[r2SCAN meta-GGA] SrCa2LaCu (P4/mmm): mean Bader effective charge QB of Sr = 0.72 e, mean Bader effective charge QB of Ca = 1.13 e, mean Bader effective charge QB of La = -0.28 e, mean Bader effective charge QB of Cu = -2.71 e
[r2SCAN meta-GGA] Al3Pd2Sr (P6/mmm, #191): mean Bader effective charge QB of Sr = 1.35 e, mean Bader effective charge QB of Pd = -2.19 e, mean Bader effective charge QB of Al = 1.01 e
[r2SCAN meta-GGA] CrAlBiO6 (P4_2nm, #102): mean Bader effective charge QB of Bi = 2.64 e, mean Bader effective charge QB of Al = 2.60 e, mean Bader effective charge QB of Cr = 2.12 e, mean Bader effective charge QB of O = -1.23 e
[r2SCAN meta-GGA] NiWP (P-62m, #189): mean Bader effective charge QB of W = 0.87 e, mean Bader effective charge QB of Ni = -0.01 e, mean Bader effective charge QB of P = -0.85 e
[r2SCAN meta-GGA] Rb4MgCdPb2 (C2/m): mean Bader effective charge QB of Rb = 0.69 e, mean Bader effective charge QB of Mg = 1.02 e, mean Bader effective charge QB of Cd = -0.43 e, mean Bader effective charge QB of Pb = -1.68 e
[r2SCAN meta-GGA] Zn6Sc2Ca (P6/mmm, #191): mean Bader effective charge QB of Ca = 1.31 e, mean Bader effective charge QB of Sc = 1.53 e, mean Bader effective charge QB of Zn = -0.73 e
[r2SCAN+U] Sn2Co2BaO7 (C2/m, #12): mean Bader effective charge QB of Ba = 1.59 e, mean Bader effective charge QB of Co = 1.38 e, mean Bader effective charge QB of Sn = 2.58 e, mean Bader effective charge QB of O = -1.36 e
[r2SCAN meta-GGA] Nb4Ca5O15 (P-3m1, #164): mean Bader effective charge QB of Ca = 1.65 e, mean Bader effective charge QB of Nb = 2.85 e, mean Bader effective charge QB of O = -1.31 e
[r2SCAN meta-GGA] In2ZrSc (Cmmm, #65): mean Bader effective charge QB of Sc = 1.25 e, mean Bader effective charge QB of Zr = 0.84 e, mean Bader effective charge QB of In = -1.05 e
[r2SCAN+rVV10] C14H19N3O3 (P-1, #2): mean Bader effective charge QB of C = 0.43 e, mean Bader effective charge QB of H = 0.09 e, mean Bader effective charge QB of O = -1.25 e, mean Bader effective charge QB of N = -1.28 e
[r2SCAN meta-GGA] AlPt4Mg2Y (R-3m, #166): mean Bader effective charge QB of Y = 1.81 e, mean Bader effective charge QB of Mg = 1.61 e, mean Bader effective charge QB of Pt = -1.79 e, mean Bader effective charge QB of Al = 2.12 e
[r2SCAN meta-GGA] HfZr6Nb (Amm2): mean Bader effective charge QB of Hf = -0.09 e, mean Bader effective charge QB of Zr = 0.27 e, mean Bader effective charge QB of Nb = -1.53 e
[r2SCAN meta-GGA] Ag2Pd2Ca7 (Imm2, #44): mean Bader effective charge QB of Ca = 1.26 e, mean Bader effective charge QB of Pd = -2.49 e, mean Bader effective charge QB of Ag = -1.91 e
[r2SCAN meta-GGA] IrMgP (P2_1/c, #14): mean Bader effective charge QB of Mg = 1.64 e, mean Bader effective charge QB of Ir = -1.25 e, mean Bader effective charge QB of P = -0.39 e
[r2SCAN meta-GGA] Sn6In2Mg3 (P-1, #2): mean Bader effective charge QB of Mg = 1.44 e, mean Bader effective charge QB of In = -0.17 e, mean Bader effective charge QB of Sn = -0.66 e
[r2SCAN meta-GGA] ZrAg2CaF8 (I-4, #82): mean Bader effective charge QB of Ag = 0.79 e, mean Bader effective charge QB of Ca = 1.72 e, mean Bader effective charge QB of Zr = 2.89 e, mean Bader effective charge QB of F = -0.77 e
[r2SCAN meta-GGA] AlHf4Ge7 (I-4m2, #119): mean Bader effective charge QB of Hf = 1.43 e, mean Bader effective charge QB of Al = 0.79 e, mean Bader effective charge QB of Ge = -0.93 e
[r2SCAN meta-GGA] Ga3CuCa2Ge4 (P-4m2, #115): mean Bader effective charge QB of Ca = 1.43 e, mean Bader effective charge QB of Cu = -0.21 e, mean Bader effective charge QB of Ga = 0.00 e, mean Bader effective charge QB of Ge = -0.67 e
[r2SCAN+rVV10] AgCaSrSb (F-43m, #216): mean Bader effective charge QB of Sr = 1.34 e, mean Bader effective charge QB of Ca = 1.38 e, mean Bader effective charge QB of Ag = -0.99 e, mean Bader effective charge QB of Sb = -1.74 e
[r2SCAN meta-GGA] Pd5Y2Ge2 (P4/mmm, #123): mean Bader effective charge QB of Y = 1.78 e, mean Bader effective charge QB of Pd = -0.63 e, mean Bader effective charge QB of Ge = -0.22 e
[r2SCAN meta-GGA] V2LuCs3O8 (P2_1/m, #11): mean Bader effective charge QB of Cs = 0.87 e, mean Bader effective charge QB of Lu = 2.27 e, mean Bader effective charge QB of V = 2.23 e, mean Bader effective charge QB of O = -1.17 e
[r2SCAN+U] Fe3TlF9 (Amm2, #38): mean Bader effective charge QB of Tl = 0.90 e, mean Bader effective charge QB of Fe = 1.99 e, mean Bader effective charge QB of F = -0.76 e
[r2SCAN meta-GGA] AgPd3La2Ge4 (P-4m2, #115): mean Bader effective charge QB of La = 1.60 e, mean Bader effective charge QB of Pd = -0.77 e, mean Bader effective charge QB of Ag = -0.32 e, mean Bader effective charge QB of Ge = -0.14 e
[r2SCAN meta-GGA] InPt2Ba2 (C2/c, #15): mean Bader effective charge QB of Ba = 1.21 e, mean Bader effective charge QB of Pt = -1.19 e, mean Bader effective charge QB of In = -0.03 e